First-principles data

formula	space group	functional	result
In3ZrF7	P1	r²SCAN+rVV10	⟨V_Bader⟩(In) 26.2 Å^3; ⟨V_Bader⟩(Zr) 9.8 Å^3; ⟨V_Bader⟩(F) 14.9 Å^3
tetragonal In2ZnMg6	P42/mnm	DFT (r2SCAN)	⟨V_Bader⟩(Mg) 10.8 Å^3; ⟨V_Bader⟩(Zn) 31.6 Å^3; ⟨V_Bader⟩(In) 48.4 Å^3
orthorhombic Sn4Rh2EuCa	Amm2	DFT (r2SCAN)	⟨V_Bader⟩(Ca) 14.3 Å^3; ⟨V_Bader⟩(Eu) 20.1 Å^3; ⟨V_Bader⟩(Rh) 22.7 Å^3; ⟨V_Bader⟩(Sn) 25.5 Å^3
monoclinic AlCa2GeP	P21/m	DFT (r2SCAN)	⟨V_Bader⟩(Ca) 14.9 Å^3; ⟨V_Bader⟩(Al) 8.9 Å^3; ⟨V_Bader⟩(Ge) 40.6 Å^3; ⟨V_Bader⟩(P) 39.5 Å^3
tetragonal Sn4Pt3NiSr2	P-4m2	DFT (r2SCAN)	⟨V_Bader⟩(Sr) 19.1 Å^3; ⟨V_Bader⟩(Ni) 17.9 Å^3; ⟨V_Bader⟩(Pt) 27.7 Å^3; ⟨V_Bader⟩(Sn) 21.9 Å^3
rhombohedral NiMn3Ta2	R-3m	DFT (r2SCAN)	⟨V_Bader⟩(Ta) 16.1 Å^3; ⟨V_Bader⟩(Mn) 12.6 Å^3; ⟨V_Bader⟩(Ni) 13.7 Å^3
C3H5N7O7	Pc	r²SCAN+rVV10	⟨V_Bader⟩(C) 8.0 Å^3; ⟨V_Bader⟩(H) 2.7 Å^3; ⟨V_Bader⟩(O) 15.0 Å^3; ⟨V_Bader⟩(N) 9.4 Å^3
cubic BiMg23La6	Fm-3m	DFT (r2SCAN)	⟨V_Bader⟩(La) 29.8 Å^3; ⟨V_Bader⟩(Mg) 25.0 Å^3; ⟨V_Bader⟩(Bi) 44.1 Å^3
triclinic C11H11CaNO7	P-1	r²SCAN+rVV10	⟨V_Bader⟩(Ca) 11.8 Å^3; ⟨V_Bader⟩(C) 8.7 Å^3; ⟨V_Bader⟩(O) 16.4 Å^3; ⟨V_Bader⟩(N) 11.6 Å^3; ⟨V_Bader⟩(H) 5.3 Å^3
cubic VCs6Cl8	Fm-3m	r²SCAN+U+rVV10	⟨V_Bader⟩(Cs) 38.6 Å^3; ⟨V_Bader⟩(V) 12.3 Å^3; ⟨V_Bader⟩(Cl) 35.4 Å^3
Ce4CNH2	P2/m	DFT (r2SCAN)	⟨V_Bader⟩(Ce) 22.1 Å^3; ⟨V_Bader⟩(C) 16.2 Å^3; ⟨V_Bader⟩(N) 14.0 Å^3; ⟨V_Bader⟩(H) 9.5 Å^3
Rb2ZrBr4F2	C2/m	r²SCAN+rVV10	⟨V_Bader⟩(Rb) 27.7 Å^3; ⟨V_Bader⟩(Zr) 11.6 Å^3; ⟨V_Bader⟩(Br) 39.6 Å^3; ⟨V_Bader⟩(F) 18.2 Å^3
Ca6ON2F3	C2/m	DFT (r2SCAN)	⟨V_Bader⟩(Ca) 13.4 Å^3; ⟨V_Bader⟩(O) 17.1 Å^3; ⟨V_Bader⟩(N) 19.9 Å^3; ⟨V_Bader⟩(F) 15.4 Å^3
orthorhombic Ni2BaP4	Immm	DFT (r2SCAN)	⟨V_Bader⟩(Ba) 23.9 Å^3; ⟨V_Bader⟩(Ni) 13.3 Å^3; ⟨V_Bader⟩(P) 18.1 Å^3
Mg2Pd5ZnB2	P4/mbm	DFT (r2SCAN)	⟨V_Bader⟩(Mg) 5.6 Å^3; ⟨V_Bader⟩(Pd) 18.8 Å^3; ⟨V_Bader⟩(Zn) 12.3 Å^3; ⟨V_Bader⟩(B) 8.3 Å^3
tetragonal Mg3SrBa2	P4/mmm	DFT (r2SCAN)	⟨V_Bader⟩(Ba) 36.5 Å^3; ⟨V_Bader⟩(Sr) 26.1 Å^3; ⟨V_Bader⟩(Mg) 47.4 Å^3
rhombohedral Mn3Mg2O8	R-3m	r²SCAN+U	⟨V_Bader⟩(Mg) 5.0 Å^3; ⟨V_Bader⟩(Mn) 6.6 Å^3; ⟨V_Bader⟩(O) 12.8 Å^3
Np2TcIr3P4	P-4m2	DFT (r2SCAN)	⟨V_Bader⟩(Np) 19.1 Å^3; ⟨V_Bader⟩(Tc) 15.8 Å^3; ⟨V_Bader⟩(Ir) 18.2 Å^3; ⟨V_Bader⟩(P) 14.0 Å^3
rhombohedral YCe3Tl4S8	R-3m	r²SCAN+rVV10	⟨V_Bader⟩(Tl) 30.6 Å^3; ⟨V_Bader⟩(Ce) 20.3 Å^3; ⟨V_Bader⟩(Y) 14.9 Å^3; ⟨V_Bader⟩(S) 30.3 Å^3
triclinic C15H12Ag2N4O6S	P-1	r²SCAN+rVV10	⟨V_Bader⟩(Ag) 19.4 Å^3; ⟨V_Bader⟩(C) 10.5 Å^3; ⟨V_Bader⟩(O) 14.9 Å^3; ⟨V_Bader⟩(N) 9.3 Å^3; ⟨V_Bader⟩(H) 5.9 Å^3; ⟨V_Bader⟩(S) 17.6 Å^3
monoclinic AgTlK2Cl6	P21/c	r²SCAN+rVV10	⟨V_Bader⟩(K) 21.0 Å^3; ⟨V_Bader⟩(Tl) 18.0 Å^3; ⟨V_Bader⟩(Ag) 18.3 Å^3; ⟨V_Bader⟩(Cl) 31.1 Å^3
monoclinic Sn2ZnAu8	C2/m	DFT (r2SCAN)	⟨V_Bader⟩(Au) 20.2 Å^3; ⟨V_Bader⟩(Zn) 11.0 Å^3; ⟨V_Bader⟩(Sn) 19.8 Å^3
orthorhombic SnZn5Y6	Cmmm	DFT (r2SCAN)	⟨V_Bader⟩(Y) 17.7 Å^3; ⟨V_Bader⟩(Zn) 27.4 Å^3; ⟨V_Bader⟩(Sn) 36.9 Å^3
orthorhombic Bi	Pmmn	r²SCAN+rVV10	⟨V_Bader⟩(Bi) 34.7 Å^3